Computed values

Bi$_2$Sc$_3$ [R$\bar{3}$m]; PBEsol; bulk elastic modulus 53 GPa
CaS$_2$Y [P4/mmm]; PET-OMAD-S (machine-learned potential); bulk elastic modulus 79 GPa
GaRh$_2$Zn [P4/mmm]; PBEsol; bulk elastic modulus 209 GPa
ordered Ta$_{0.5}$Nb$_{0.5}$OBr$_2$I [Cm]; SevenNet-l3i5+D3(BJ) (machine-learned potential); bulk elastic modulus 23 GPa
ordered KMg$_{0.5}$Zn$_{0.5}$F$_3$ [Fm$\bar{3}$m]; PET-MAD-S 1.6 (machine-learned potential); bulk elastic modulus 82 GPa
CaOSeZn [P6$_3$mc]; PBEsol; bulk elastic modulus 68 GPa
NaCa2AlS4 [I-42m]; HSE06 (remark: doubtful: it relaxed to a cell whose proportions differ from the given one's by over 8%); bulk elastic modulus 28 GPa
AgOP$_2$Sc$_2$ [C2/m]; MACE-MPA-0 (machine-learned potential); bulk elastic modulus 86 GPa
Hf$_2$NiW [P4/mmm]; SevenNet-l3i5 (machine-learned potential); bulk elastic modulus 165 GPa
AuBaSbTe$_3$ [P2$_1$/m]; PBEsol; bulk elastic modulus 33 GPa
C$_4$SiTaV$_2$ [P3m1]; PET-OMAD-S (machine-learned potential); bulk elastic modulus 207 GPa
AlBaMgPt$_2$ [I$\bar{4}$m2]; HSE06; bulk elastic modulus 74 GPa